Simulation summary

Sn₃PbSe₄ (space group Pm3̄m) / GGA-PBEsol / mass density 6.811 g/cc / mean NN distance 2.992 Å / unit cell dimension a 5.985 Å / average distance from Pb to its 6 nearest neighbors 2.992 Å / average distance from Sn to its 6 nearest neighbors 2.992 Å
NaLuO2 (space group I41/amd) / GGA-PBE / mass density 7.499 g/cc / mean NN distance 2.225 Å / unit cell dimension a 4.516 Å / unit cell dimension c 9.988 Å / average distance from Lu to its 6 nearest neighbors 2.253 Å